Computed values

Ba2NiSb2 (space group Ibam) by r2SCAN+rVV10 => largest atomic moment 0.11 μB, magnetisation 0.01 T, size of the spin polarisation at Fermi level 4 %, lead of parallel spins over the best other order 0.0 meV per magnetic atom
ScCoAs (space group Pnma) by DFT (PBE) => largest atomic moment 0.59 μB, magnetisation 0.15 T, size of the spin polarisation at Fermi level 23 %, lead of parallel spins over the best other order 11 meV per magnetic atom
Fe4Br7F3 (space group P1) by r2SCAN+U+rVV10 => largest atomic moment 3.86 μB, magnetisation 0.00 T, lead of parallel spins over the best other order -33 meV per magnetic atom
VMnGe (space group Pmmn) by r2SCAN meta-GGA (remark: the magnetic order is undecided) => largest atomic moment 2.89 μB, magnetisation 0.40 T, size of the spin polarisation at Fermi level 2 %